DFT results

MgOY₃ (space group Pm-3m)
functional: SCAN+rVV10
computed band gap: 0.0 eV

Nb₅Ti (space group Cmmm), at 5 GPa
functional: SevenNet-l3i5 (machine-learned potential)
volume: 18 Å³/atom

AsB₂BaBiO₇ (space group R3)
functional: LDA
remark: doubtful: it includes the strain energy of another functional's geometry
formation energy per atom: -2.4 eV/atom

BiMg₂P₃Si₂ (space group C2)
functional: r2SCAN
mean bond length between the Bi site and its 4 nearest neighbours: 2.729 Å

Ga₂MgP₄Si (space group I-42m), on the lattice of MgGa2SiAs4
functional: DD-r²SCANH
computed band gap: 2.0 eV

TaMoW8 (space group P-1)
functional: r²SCAN+SOC
computed band gap: 0.0 eV

ZrTa2N (space group P4/nmm)
functional: r2SCAN
remark: without LO-TO splitting
maximum zone-center phonon frequency (no LO-TO splitting): 547 1/cm

AsSbSr₄ (space group P4/mmm)
functional: LDA
average DOS within approximately ±0.2 eV of the Fermi level: 0.522 states/eV per atom